DFT results

1. pristine α-Al2O3(0001), surface Al atom (bonded to 3 O, and to F of the adsorbate; 0.5 Å above the adsorbate-free surface's top heavy atom) beside reacted HF (split into F (on Al) and H (on O)), coverage 0.73 per nm²: r2SCAN ΔSCF on r2SCAN+rVV10 geometries (remark: its lab check passed, but had no case like this; its calibration, in a metal, may not carry over; other products may be lower) core-level Al 2p3/2 binding energy (from the vacuum level of the adsorbate-free surface, calibrated to one measured line) 78.59 eV
2. amorphous HfO2 surface with an OH density of 6.7 nm⁻², reaction [I]* + HfCp(NMe2)3 → NMe2* + [I]Hf(C5H5)(NMe2)2 (HfCp(NMe2)3 = (cyclopentadienyl)tris(dimethylamido)hafnium) at a full inhibitor layer of iodoethane (bound by EtI → C2H5* + I*; 1.7 per nm²), 1.19 nm² cell: optB88-vdW//r2SCAN+rVV10 (remark: not checked against measurements; one patch of a glass that a learned potential made) reaction energy (from the separated reactants to the adsorbed products) -1.12 eV
3. amorphous SiO2 with 4.1 Si-CH3 per nm², etch step (*O)3Si(CH3) + HCl(g) → (*O)2SiCl(CH3) + *OH (HCl breaking the Si-O back bond), at the Si that starts bonded to O at 1.62, O at 1.64, O at 1.67 and C at 1.85 Å, whose 1.62 Å bond breaks, 1.45 nm² cell: RPBE//r2SCAN+rVV10 (remark: r2SCAN+rVV10 missed its lab check on barriers; a higher saddle may lie on the way; may include the release of crowding strain; one patch of a glass that a learned potential made; one site of one small amorphous model; the saddle covers only part of the step) activation barrier (from the adsorbed state) 1.29 eV, transition-state energy (relative to the separated reactants) 1.25 eV, reverse barrier 0.51 eV
4. gaseous ZrOBr2, name: dibromooxozirconium: ωB97M-V//ωB97X-D3(BJ) Zr 4d share of the extra electron's orbital in the relaxed anion 65 %, Zr 5s share of the extra electron's orbital in the relaxed anion 31 %, root-mean-square radius of the extra electron's orbital in the relaxed anion 1.8 Å
5. amorphous In-Ga-Zn oxide (In:Ga:Zn = 5:1:3), In atom (bonded to 6 O; 2.74 Å from the defect) at interstitial H (charge -1; as a hydroxyl; nearest metals Zn at 2.3 Å, Zn at 2.6 Å, Zn at 2.6 Å, In at 2.7 Å and Ga at 3.0 Å): LAK on r2SCAN geometries (remark: such values missed their lab check, which had only other elements; a learned potential made the glass; it may ionize in a larger cell; metals trap two of the electrons, and in HSE06 such forms are almost never as stable as charge +1) quadrupole coupling C_Q of ¹¹⁵In -50 MHz
6. single layer of SnS-type GeS, at -2% biaxial strain, in a form with no polar shift, on the polar form's lattice: r2SCAN (remark: not checked against measurements; the gap closes away from the polar form, so it's sensitive to the k-mesh) energy relative to the polar form 913.40 meV per 4-atom cell
7. periodic stack of TiO2 and ZrO2 (110) layers sharing one rutile lattice, 1 and 1 cation planes in turn, stress-free, space group Pc, the ideal rutile cell's axes a ≤ b: LDA (remark: not checked against measurements; the cell is polar, so this may be a frozen ferroelectric's response; undoped rutile TiO2 comes out much too soft) ionic polarization from formal charges 19.6 μC/cm²
8. H_i at the Al3Sc(111)/TiN(111) CSL interface (N-terminated TiN), one solute atom per 0.87 nm², matched at 1:4 surface cells, rotated by 0°, TiN strained by -3.4% and -3.4%: r2SCAN (remark: not checked against measurements; an idealized interface, with no sites tried inside the TiN; the conductor would break within itself first) free-surface segregation energy from an interstitial site in bulk Al3Sc (negative if bound) (solute on the TiN fracture surface) -2.26 eV